HSEsol run on lithium copper oxide Li5CuO4 (space group C2/m), (100) face, 6.7 Å thin film finished: computed minimum direct energy gap = 2.365 eV